Computed values

Formula  System  Theory  Remark  Result
amorphous InGaZnO4 of low density (5.53 g/cm³)  O atom (bonded to 2 In and 1 Zn; 2.79 Å from the defect) at interstitial H (charge -1; as H on metal; nearest metals Ga at 1.7 Å, Zn at 1.8 Å, Zn at 2.1 Å, Zn at 3.3 Å and Ga at 3.7 Å)  DFT-r2SCAN  such values missed their lab check; a learned potential made the glass; usually not the lowest form at this charge; includes a lasting rearrangement of the glass  quadrupole coupling C_Q of ¹⁷O 4.93 MHz; field-gradient asymmetry η 0.26
indium gallium oxide (amorphous, 3 In per 1 Ga)  O atom (bonded to 4 In; 3.64 Å from the defect) at an O vacancy holding one H (charge -1; as H on metal; the missing O was bonded to 4 In; nearest metals Ga at 1.6 Å, In at 2.2 Å, In at 2.3 Å, In at 2.6 Å and In at 3.7 Å)  HSE06 on r2SCAN geometries  such values missed their lab check; a learned potential made the glass; it may ionize in a larger cell; metals trap two of the electrons, and in HSE06 such forms are almost never as stable as charge +1  quadrupole coupling C_Q of ¹⁷O 2.83 MHz
amorphous In-Ga-Zn oxide (In:Ga:Zn = 3:1:2)  O atom (bonded to 2 In and 1 Ga; 3.36 Å from the defect) at an O vacancy (charge 0; the missing O was bonded to 1 In, 1 Ga and 2 Zn; nearest metals In at 1.4 Å, Zn at 1.8 Å, Zn at 2.6 Å, Ga at 3.0 Å and Ga at 3.6 Å)  HSE06 on r2SCAN geometries  such values missed their lab check; a learned potential made the glass  quadrupole coupling C_Q of ¹⁷O 5.45 MHz
amorphous In-Ga-Zn oxide (In:Ga:Zn = 2:1:1)  O atom (bonded to 2 In and 2 Ga at 1.89 to 2.40 Å), defect-free, quenched sample 1  r2SCAN with semicore states  such values missed their lab check; a learned potential made the glass  quadrupole coupling C_Q of ¹⁷O 3.59 MHz
amorphous Ga-Zn oxide (Ga:Zn = 2:1)  O atom (bonded to 3 Ga at 1.80 to 2.17 Å), defect-free, quenched sample 1  HSE06 on r2SCAN geometries  such values missed their lab check; a learned potential made the glass  quadrupole coupling C_Q of ¹⁷O 5.48 MHz
indium zinc oxide (amorphous, 1 In per 1 Zn)  O atom (bonded to 1 In and 3 Zn at 1.95 to 2.48 Å), melt-quench model no. 4, without defects  HSE06 on r2SCAN geometries  such values missed their lab check; a learned potential made the glass; the sign means little, as η is near 1  quadrupole coupling C_Q of ¹⁷O 4.42 MHz
a-InGaZnO (In:Ga:Zn = 1:4:1)  O atom (bonded to 1 In and 2 Ga; to 1 In and 1 Ga without the defect; 2.62 Å from the defect) at interstitial H (charge -1; as H on metal; nearest metals Ga at 1.6 Å, Ga at 2.5 Å, In at 2.7 Å, Ga at 2.9 Å and Ga at 3.4 Å)  DFT-r2SCAN  such values missed their lab check; a learned potential made the glass; usually not the lowest form at this charge  quadrupole coupling C_Q of ¹⁷O 4.31 MHz; field-gradient asymmetry η 0.17